CuCl(110), top Cu atom (originally bonded to 3 Cl) carrying 1 CF3COO (the surface has 1 Cl fewer), 1.60 nm² cell by r2SCAN+rVV10 (remark: the whole slab distorted, so it may not be the real surface) => net Bader charge on the Cu atom 0.64 e, overall QTAIM (Bader) charge of the ligands -0.77 e, outward relaxation of the Cu atom -0.09 angstrom, length of the shortest bond between Cu and a surface atom 2.22 angstrom, number of bonds still linking the Cu atom to the surface 2